Calculated properties

cubic AgBr (silver bromide) in Fm$\bar{3}$m, no. 225, in the AgCl lattice
functional: PET-OMat-S (machine-learned potential)
remark: without LO-TO splitting
highest Γ-point phonon frequency: 111 1/cm
measured: unstrained AgBr (NaCl type, Fm-3m): zone-centre TO phonon 79 cm⁻¹